First-principles data

Formula; Symmetry; Case; Method; Remark; Calculated E_gap [eV]; experimental value
In2BP2As; I-4m2; (100) surface, 7.6 Å film; PBEsol; -; 0.00; -
orthorhombic ordered Sn0.5Ge0.5O2(1 0 0) surface; #31; 6.1 Å film; PBE; -; 1.29; -
InSb3SeS2Te3; -; 2D form; revPBE; -; 0.63; -
Ru(0001) surface; -; 4.2 Å film; PBE+SOC; -; 0.00; bulk Ru (hexagonal, P63/mmc): band gap 0 eV (a metal, no gap)
trigonal ordered Cs0.5K0.5Br(11-20) surface; #164; 7.1 Å film; PBEsol; -; 3.89; -
theta-Al2O3(1 0 0) surface; -; 17.4 Å film; HSE06; -; 5.94; bulk Al2O3 (θ, C2/m): band gap 7.4 eV
cubic ordered Al0.75Ga0.25As; #215; -; PBE; -; 1.03; Al0.75Ga0.25As (alloy, F-43m): band gap 2.0 eV (300 K, indirect, Schottky barrier photoresponse)
monoclinic SnGe2O6; #5; -; PW91; -; 2.70; -
CaFe2PAs; I4mm; (100) surface, 5.9 Å film; LDA; doubtful; 0.00; -
monoclinic Ni3Al4(0 0 1) surface; #12; 13.7 Å film; r2SCAN; -; 0.00; -
alpha-LiAlO2(11-20) surface; #166; 5.6 Å film; PBE0@PBE; -; 5.90; -
orthorhombic GaAl2PAs2(0 1 0) surface; #44; 12.0 Å film; PBE; -; 1.14; -
monoclinic NaOH(0 1 0) surface; -; 6.7 Å film; HSE06@PBE; -; 4.29; -
cubic AlN; #216; -; PBE0; -; 5.31; band gap 5.4 eV (zincblende, indirect)
orthorhombic ordered NiSi0.5Ge0.5(0 1 0) surface; #26; 11.5 Å film; PBE; -; 0.00; -
monoclinic SnSi2GeO8; #5; -; HSE06@PBE; -; 5.30; -